With r2SCAN, we obtain for the Zr₃Pt₂N₂ (101̄7) surface [R3̄m, no. 166] a specific surface energy of 1.28 J m⁻².
When Sn2S3 (ottemannite, Pnma) is measured, the density is 4.806 g/cm³ (calculated from X-ray cell). With r²SCAN+rVV10, we obtain for tin sesquisulfide [R3̄, no. 148] a ρ_calc of 4.43 g/cc, a formation energy with respect to competing phases of 106 meV atom⁻¹ and a cohesive energy of the solid of 3.65 eV/atom.